Within DFT (r2SCAN), the recoil ejection of Cl from the surface of H-passivated Si(100)-2×1 (one H on every dimer atom) after an uptake of 3.4 HCl/nm² (outermost Cl atom with 1 Cl-Si bond to the surface, recoil along the outward surface normal, 1.18 nm² cell, 0 K) is found to have a Cl–Si bond length to the surface before the recoil of 2.05 Å and a q_Bader of the kicked Cl (before the kick) of -0.73 e.